Calculated properties

With DFT-PBE, we obtain for the (100) surface of W3Ge2Si4 (Fmm2) (9.2 Å film) a density of states within about 0.2 eV of the Fermi energy of 0.572 states/eV per atom.
Calculations on the (11-20) surface of CuAl7 (R-3m) (5.7 Å film) with DFT-PBE yield an average nearest-neighbor distance of 2.674 Å, a separation of the film's two opposite outermost atomic planes of 4.297 Å and a separation of the closest pair of atoms of 2.474 Å.